{"formula": "PtS2(111) surface", "sg": "Pa-3", "case": "film thickness 10.1 Å", "xc": "PBEsol", "mean NN distance [Å]": 2.368, "separation of the film's two opposite outermost atomic planes [Å]": 8.925, "shortest interatomic distance [Å]": 2.328}
{"formula": "Ge2Zr(010) surface", "sg": "Cmcm", "case": "film thickness 14.9 Å", "xc": "PBEsol", "mean NN distance [Å]": 2.697, "separation of the film's two opposite outermost atomic planes [Å]": 12.89, "shortest interatomic distance [Å]": 2.612}
{"formula": "NiPt(10-10) surface", "sg": "R-3m", "case": "film thickness 4.6 Å", "xc": "PBEsol", "mean NN distance [Å]": 2.469, "separation of the film's two opposite outermost atomic planes [Å]": 3.393, "shortest interatomic distance [Å]": 2.434}
{"formula": "Fe2Si(10-10) surface", "sg": "P-3m1", "case": "film thickness 13.5 Å", "xc": "PBEsol", "mean NN distance [Å]": 2.348, "separation of the film's two opposite outermost atomic planes [Å]": 12.37, "shortest interatomic distance [Å]": 2.322}
{"formula": "3R-MoSSe", "sg": "R3m", "case": "sheet, 2 layers", "xc": "PBE+D3(BJ)", "mean NN distance [Å]": 2.446, "z_max − z_min of the atomic positions [Å]": 9.457, "avg. interlayer spacing [Å]": 6.215}
{"formula": "ordered Cd0.25Zn0.75O(11-20) surface", "sg": "P3m1", "case": "film thickness 6.6 Å", "xc": "PBEsol", "mean NN distance [Å]": 1.929, "separation of the film's two opposite outermost atomic planes [Å]": 5.517, "shortest interatomic distance [Å]": 1.855}
{"formula": "ordered Sn0.5Ge0.5Se2", "sg": "C2/m", "case": "two-dimensional crystal, 2-layer slab", "xc": "PBE+D3(BJ)", "mean NN distance [Å]": 2.608, "z_max − z_min of the atomic positions [Å]": 9.075, "avg. interlayer spacing [Å]": 5.941}
{"formula": "Ga5P3As2", "sg": "R3m", "case": "(11-20) surface, 3.9 Å film", "xc": "PBEsol", "mean NN distance [Å]": 2.321, "separation of the film's two opposite outermost atomic planes [Å]": 2.630, "shortest interatomic distance [Å]": 2.282}